interstitially incorporated Zn in amorphous WO3, defect charge +2, ensemble average over cells / PBEsol on r2SCAN geometries (remark: not checked against measurements; a learned potential made the glass; may be too low, as a lower state was found; a lower path may be missing) / activation barrier for moving 10 Å from the ground-state site: 1.38 eV
an extra La atom in amorphous Si4O5N2, charge +1, mean over cells / DD-PBE0 on r2SCAN geometries (remark: not checked against measurements; a learned potential made the glass; a lower path may be missing) / activation barrier for moving 10 Å from the ground-state site: 4.25 eV
interstitially incorporated Mn in amorphous HfSiO4, defect charge +2, ensemble average over cells / DD-PBE0 on r2SCAN geometries (remark: not checked against measurements; a learned potential made the glass) / activation barrier for moving 10 Å from the ground-state site: 1.73 eV
one additional Co atom in a low-density amorphous SiO2 network, defect charge +1, ensemble average over cells / DD-PBE0 on r2SCAN geometries (remark: not checked against measurements; the glass is a bond-switching model) / activation barrier for moving 10 Å from the ground-state site: 0.69 eV
interstitially incorporated Ru in amorphous Zn2SiO4, defect charge +2, ensemble average over cells / r²SCAN (remark: not checked against measurements; a learned potential made the glass; a lower path may be missing) / activation barrier for moving 10 Å from the ground-state site: 2.75 eV
interstitial Rh solute atom in hydrogenated amorphous silicon carbonitride SiCN:H (21% H), defect charge 0, ensemble average over cells / r²SCAN (remark: not checked against measurements; the glass is a bond-switching model; the guest binds to a flaw of the glass in some cells; a saddle is unconfirmed) / activation barrier for moving 10 Å from the ground-state site: 2.80 eV
an extra Co atom in amorphous La2Hf2O7, charge +2, mean over cells / r2SCAN+rVV10 on r2SCAN geometries (remark: not checked against measurements; a learned potential made the glass) / activation barrier for moving 10 Å from the ground-state site: 1.97 eV
extra Ge atom in organosilicate glass (SiCOH) with one methyl group to three Si, defect charge 0, ensemble average over cells / PBEsol on r2SCAN geometries (remark: not checked against measurements; the glass is a bond-switching model) / activation barrier for moving 10 Å from the ground-state site: 2.49 eV
interstitially incorporated Rh in amorphous MgAl2O4, defect charge 0, ensemble average over cells / DD-PBE0 on r2SCAN geometries (remark: not checked against measurements; a learned potential made the glass; a lower path may be missing) / activation barrier for moving 10 Å from the ground-state site: 2.20 eV
interstitially incorporated Ag in amorphous HfSiO4, defect charge 0, ensemble average over cells / r2SCAN+rVV10 on r2SCAN geometries (remark: not checked against measurements; a learned potential made the glass; charge or spin leaves the guest in some cells) / activation barrier for moving 10 Å from the ground-state site: 1.22 eV
an extra Li atom in amorphous HfO2, charge +1, mean over cells / HSE06 on r2SCAN geometries (remark: not checked against measurements; a learned potential made the glass; a lower path may be missing) / activation barrier for moving 10 Å from the ground-state site: 1.99 eV
added Ru atom in a-SiBCN (8% H), defect charge +1, ensemble average over cells / r2SCAN+rVV10 on r2SCAN geometries (remark: not checked against measurements; the glass is a bond-switching model; the guest binds to a flaw of the glass in some cells; a lower path may be missing; charge or spin leaves the guest in some cells; an electronic state is unsure) / activation barrier for moving 10 Å from the ground-state site: 2.40 eV
interstitially incorporated Mn in amorphous Al2O3, defect charge 0, ensemble average over cells / r²SCAN (remark: not checked against measurements; a learned potential made the glass; charge or spin leaves the guest in some cells; an electronic state is unsure; a lower path may be missing) / activation barrier for moving 10 Å from the ground-state site: 2.56 eV
one additional Rh atom in a low-density amorphous SiO2 network, defect charge 0, ensemble average over cells / DD-PBE0 on r2SCAN geometries (remark: not checked against measurements; the glass is a bond-switching model) / activation barrier for moving 10 Å from the ground-state site: 0.98 eV
interstitially incorporated Ag in amorphous In2O3, defect charge +2, ensemble average over cells / PBEsol on r2SCAN geometries (remark: not checked against measurements; a learned potential made the glass; charge or spin leaves the guest in some cells) / activation barrier for moving 10 Å from the ground-state site: 2.50 eV
interstitially incorporated Rh in amorphous Zr2Al2O7, defect charge +1, ensemble average over cells / HSE06 on r2SCAN geometries (remark: not checked against measurements; a learned potential made the glass; an electronic state is unsure; a lower path may be missing) / activation barrier for moving 10 Å from the ground-state site: 2.81 eV
interstitially incorporated Zn in amorphous Nb2O5, defect charge +2, ensemble average over cells / HSE06 on r2SCAN geometries (remark: not checked against measurements; a learned potential made the glass) / activation barrier for moving 10 Å from the ground-state site: 1.12 eV
an extra Li atom in amorphous TiSi2O6, charge +1, mean over cells / PBEsol on r2SCAN geometries (remark: not checked against measurements; a learned potential made the glass) / activation barrier for moving 10 Å from the ground-state site: 0.71 eV
an extra Ni atom in amorphous AlN, charge 0, mean over cells / r²SCAN (remark: not checked against measurements; a learned potential made the glass; a lower path may be missing) / activation barrier for moving 10 Å from the ground-state site: 2.73 eV